We ran r2SCAN+SOC on TiAgCu4 [F-43m, no. 216] (strained +4.5% in shear between [001] and [110]) and found that its mean density of states in a window of roughly ±0.2 eV centred on EF is 0.652 states/eV per atom, its strain energy Es is 6.658 meV atom⁻¹ and its shearing stress (τ) is 3.525 GPa.